monoclinic HfO2 (space group P21/c), Al on Hf's site next to F on O's site, charge +1, spin 1/2, on the O site with 3 Hf at a mean 2.08 Å, about C1 symmetry, nucleus: Hf with 7 O at 2.02 to 2.28 Å, 2.12 Å from the atom with the most spin; HSE06 (remark: a lower, rearranged state exists; the isotropic part lacks core polarization); isotropic ¹⁷⁷Hf hyperfine coupling a -22.4 MHz; axial ¹⁷⁷Hf hyperfine coupling b (A∥ = a + 2b) -0.80 MHz